First-principles data

1. C15H16N4O2 in P-1, no. 2: r2SCAN+rVV10 electrons per atom (filled shells, N 2p) 3.4, band centre from the valence band top (filled shells, N 2p) -4.84 eV
2. La2Pd17 in R-3m, no. 166: r2SCAN electrons per atom (filled shells, La 5d) 1.8, band centre from the Fermi level (filled shells, La 5d) -2.64 eV, electrons per atom (filled shells, La 4f) 0.2, band centre from the Fermi level (filled shells, La 4f) -1.91 eV, electrons per atom (filled shells, Pd 4d) 9.3, band centre from the Fermi level (filled shells, Pd 4d) -2.53 eV